| compound | space group | case | method | result |
|---|---|---|---|---|
| Bi2Ni6O9 | P-3 | - | r2SCAN+U | formation energy per atom -1.2 eV per atom |
| Mn6In2O9 | P-31m | - | r2SCAN+U | calculated bandgap energy 1.4 eV |
| hexagonal Pd₁₂Cu₃Sb₄ | P6₃/m | - | r2SCAN | density ρ 10.89 g/cm³; energy relative to competing phases 67 meV per atom; atomisation energy per atom 4.05 eV per atom; density of states at the Fermi energy 0.43 per eV per atom |
| TaNi3 | Pmmn | interstitial H | r2SCAN | binding energy Eb of one inserted H atom -0.10 eV; lattice volume expansion due to a single hydrogen interstitial 2.2 Å3; net spin moment change of the simulation cell after inserting one hydrogen atom 0.00 μB |
| orthorhombic PdIn₂O₄ | Immm | - | HSE06 | calculated smallest direct band-gap energy Eg,dir 2.14 eV; calculated band gap in the presence of spin-orbit coupling 1.11 eV |
| trigonal Sr₂Pt₂Al | P3₁21 | - | r2SCAN | elongation of the equilibrium morphology 1.12; ECS flatness 1; area fraction of the dominant facet family in the Wulff shape 42 %; weighted surface energy γ̄ (Wulff shape) 0.81 J/m^2; energy of formation for a particle 5 nanometres in size -0.803 eV per atom; equilibrium crystal shape (ECS) sphericity Ψ 0.95 |
| tetragonal Ra₂SnO₄ | I4/mmm | - | HSE06 | calculated smallest direct band-gap energy Eg,dir 4.22 eV |
| orthorhombic Rb₂HgH₄ | Pnma | - | r2SCANh | calculated smallest direct band-gap energy Eg,dir 4.59 eV; calculated band gap in the presence of spin-orbit coupling 4.40 eV; density ρ 4.37 g/cm³ |